DFT results

RPBE//rev-vdW-DF2 run on IrO(CH2CHCHCH2)* → IrO* + CH2CHCHCH2* on Ir(111) (remark: this method puts whole depositions too far uphill) finished: reaction energy (each species adsorbed separately) = -0.64 eV
optB88-vdW//r2SCAN+rVV10 run on AlN(0001) fully covered by NH2 and NH3 in a 3:1 ratio, one per top Al site, reaction N-H* + RuO4 → N-RuO3(OH)*, 1.00 nm² supercell (remark: not checked against measurements; the polar slab has an unscreened field) finished: reaction energy (from the separated reactants to the adsorbed products) = 0.94 eV
RPBE//rev-vdW-DF2 run on H–O bond scission of OH* to H* + O* over the Al termination of RuAl(100) (remark: not checked against measurements) finished: reaction energy (each species adsorbed separately) = 0.08 eV
HSE06-D3(BJ)//r2SCAN+rVV10 with a ωB97M-V cluster correction run on 2×1-reconstructed Si0.5Ge0.5(100) surface, one Cl per dimer atom, etch step (*Ge)(*Si)SiCl2 + HCl(g) → (*Si)SiCl3 + *GeH (HCl breaking the Si-Ge back bond; once the site has reacted with 1 Cl2), 1.22 nm² surface cell (remark: not checked against measurements; includes the strain of a crowded layer; one random arrangement of the alloy; other bonds change too) finished: reaction energy (from the separated reactants to the product) = 0.42 eV
RPBE//rev-vdW-DF2 run on I loss from cyclic CH(SiI3)CHCHCHCH* to cyclic CH(SiI2)CHCHCHCH* and adsorbed I on Si-terminated CoSi2(111) (remark: not checked against measurements) finished: reaction energy (each species adsorbed separately) = -0.74 eV
r2SCAN+rVV10 run on otherwise H-covered Ge(001) with a (2×1) reconstruction, reaction SiH3* + H* → SiH2* + H2(g) (elimination from an adsorbed fragment; the group's H leaves with the other site's H) at the two atoms of one dimer (Ge-SiH3 and Ge-H), 2.56 nm² surface cell (remark: not checked against measurements) finished: reaction energy (to the separated products, at the best site found) = 1.19 eV
optB88-vdW//rev-vdW-DF2 run on Ti(C2H5)Br3_ad → Ti(C2H4)Br3_ad + H_ad on Al-terminated γ-TiAl (110) (remark: this method puts whole depositions too far uphill) finished: reaction energy (each species adsorbed separately) = 0.08 eV
r2SCAN+rVV10 run on otherwise H-covered Si(001)-2×1, reaction B2H6(g) → BH3* + BH3(g) (dissociative adsorption; one BH3 stays on the C atom) at the two atoms of one dimer (bare Si and bare C), 2.36 nm² cell (remark: not checked against measurements; other bonds change too) finished: reaction energy (from the separated reactants to the separated products) = -0.49 eV
rev-vdW-DF2 run on bond scission of adsorbed HCN that gives CN* and H* on rhodium (211) (remark: not checked against measurements) finished: reaction energy (each species adsorbed separately) = -0.35 eV
r2SCAN+rVV10//rev-vdW-DF2 run on HCOOH(ads) → HCO(ads) + OH(ads) on F-covered Mo(110), initial F coverage 10.7 atoms nm⁻², surface cell area 1.12 nm² (remark: not checked against measurements; the layer rearranges into a higher form than its reference, and a lower one may exist; the layer has a lower arrangement that the search missed) finished: reaction energy (each species adsorbed separately) = -1.70 eV
r2SCAN+rVV10//rev-vdW-DF2 run on bond scission of adsorbed CH2CHCHCH that gives CHCHCHCH* and H* on ruthenium (0001) (remark: not checked against measurements) finished: reaction energy (each species adsorbed separately) = -0.52 eV
r2SCAN+rVV10 run on amorphous SiO2 film surface with an areal OH density of 4.1/nm², reaction FC6H4NH2 → C6H5FN* + H* (by N-H scission, opening one of the surface's Si-O bonds), 1.45 nm² supercell (remark: not checked against measurements; one patch of a glass that a learned potential made; the slab has a lower form) finished: reaction energy (from the separated reactants to the adsorbed products, with the surface annealed) = -0.48 eV
ωB97M-V//r2SCAN+rVV10 run on Si(100)-(2×1):H with one H per dimer atom, reaction Si-H* + SiHCl3 → Si-Cl* + SiH2Cl2, 1.18 nm² supercell (remark: not checked against measurements) finished: reaction energy (from the separated reactants to the adsorbed products) = -0.31 eV, reaction energy (from the separated reactants to the separated products) = 0.00 eV, desorption energy of the gaseous product = 0.32 eV
optB88-vdW//rev-vdW-DF2 run on reaction H2O* + O* → 2 OH* on Si-terminated PtSi(011) (axes b < a < c) (remark: not checked against measurements; the surface itself rearranges) finished: reaction energy (each species adsorbed separately) = -1.97 eV
optB88-vdW//rev-vdW-DF2 run on MoNF2_ads + H_ads → MoNF_ads + HF_ads on Mo2N(001) (β phase, Mo/N-terminated) (remark: this method puts whole depositions too far uphill) finished: reaction energy (each species adsorbed separately) = 1.46 eV
RPBE//rev-vdW-DF2 run on the reaction Ti(CH3CH(CH2)CH3)(CH3)Cl2* → Ti(CH3)Cl2* + CH3CH(CH2)CH3* on Al-terminated Al3Ti(110) (remark: this method puts whole depositions too far uphill) finished: reaction energy (each species adsorbed separately) = -0.11 eV
r2SCAN+rVV10//rev-vdW-DF2 run on the reaction SiH2OC(CH3)(CHC(CH3)(O))* → SiHOC(CH3)(CHC(CH3)(O))* + H* on Ru/Si-terminated CsCl-type RuSi(110) (remark: not checked against measurements) finished: reaction energy (each species adsorbed separately) = 0.21 eV
RPBE//rev-vdW-DF2 run on C–C bond scission (C2* → 2 C*) on the Ni–Si-terminated (111) surface of NiSi (remark: not checked against measurements; the surface itself rearranges) finished: reaction energy (each species adsorbed separately) = 0.31 eV
HSE06-D3(BJ)//r2SCAN+rVV10 run on hydroxylated monoclinic HfO2(-111), with 2.3 terminal OH and 2.3 bridging OH per nm², reaction O-H* + O-Hf(NEtMe)3* → (O)2Hf(NEtMe)2* + HNEtMe (later ligand exchange; following O-H* + Hf(NEtMe)4 → O-Hf(NEtMe)3* + HNEtMe; the grafted Hf is bonded to two O of the surface), 1.31 nm² cell (remark: not checked against measurements) finished: reaction energy (to the separated products) = 1.60 eV, reaction energy (to the separated products, at the best site found) = 1.04 eV, reaction energy (to the adsorbed products, before desorption) = 0.74 eV, desorption energy of the gaseous product = 0.86 eV
RPBE//rev-vdW-DF2 run on MoOBr3(ads) → MoBr3(ads) + O(ads) on tetragonal MoSi2(110) (Mo/Si termination) (remark: this method puts whole depositions too far uphill) finished: reaction energy (each species adsorbed separately) = 0.29 eV
rev-vdW-DF2 run on Si–Cl bond scission (SiCl* → Cl* + Si*) on Si-terminated C54-TiSi2(111) (remark: not checked against measurements; the surface itself rearranges) finished: reaction energy (each species adsorbed separately) = 0.04 eV
RPBE//r2SCAN+rVV10 run on bare W(110), reaction Ru(tmm)(CO)3 → C7H5O3Ru* + H* (by C-H scission; Ru(tmm)(CO)3 = tricarbonyl(trimethylenemethane)ruthenium), 1.13 nm² cell (remark: not checked against measurements) finished: reaction energy (from the separated reactants to the adsorbed products) = -3.38 eV
optB88-vdW//rev-vdW-DF2 run on reaction CH3CN* + O* → CH2CN* + OH* on the Co(0001) surface (remark: not checked against measurements) finished: reaction energy (each species adsorbed separately) = 0.74 eV
RPBE//rev-vdW-DF2 run on BI* + H* → HI* + B* on Cu(111) (remark: not checked against measurements) finished: reaction energy (each species adsorbed separately) = 2.07 eV